| formula | system | theory | remark | result |
|---|---|---|---|---|
| InGaZnO4 (amorphous, low density, 4.75 g/cm³) | nearest metal to an H on metal at interstitial H (charge -1) | LAK ΔSCF on r²SCAN geometries | not checked against measurements; a learned potential made the glass; some sites aren't minima in HSE06; some sites include a lasting rearrangement of the glass; most sites probably have a lower form | 1σ spread of the Ga 2p core-level binding-energy shift over 15 sites where that atom is Ga 0.20 eV; 1σ spread of the In 3d core-level binding-energy shift over 10 sites where that atom is In 0.36 eV |
| amorphous mixed oxide of indium, gallium and zinc in the atomic proportions 1:1:2 | nearest metal to an H on metal at an O vacancy holding one H (charge -1; with two electrons trapped on metals) | r²SCAN ΔSCF | not checked against measurements; a learned potential made the glass; most sites may ionize in a larger cell; some sites include a lasting rearrangement of the glass; most sites are probably less stable than at charge +1 | 1σ spread of the Ga 2p core-level binding-energy shift over 5 sites where that atom is Ga 0.25 eV |
| amorphous ternary oxide containing indium and gallium in a mole ratio of 1 to 2 | nearest metal to an H on metal at an O vacancy holding one H (charge -1; with two electrons trapped on metals) | r²SCAN ΔSCF | not checked against measurements; a learned potential made the glass; some sites may ionize in a larger cell; most sites are probably less stable than at charge +1 | 1σ spread of the Ga 2p core-level binding-energy shift over 4 sites where that atom is Ga 0.32 eV |
| amorphous In-Ga-Zn oxide (In:Ga:Zn = 1:3:2) | metal atom (of those within 4 Å) whose 1s level changes most at an O vacancy (charge +2) | HSE06 ΔSCF on r²SCAN geometries | not checked against measurements; a learned potential made the glass; some sites include a lasting rearrangement of the glass | 1σ spread of the Ga 2p core-level binding-energy shift over 7 sites where that atom is Ga 0.16 eV |